Computed values

HSE06 predicts that Mg2ZnNiO4 in Pm has a calculated band gap of 2.23 eV.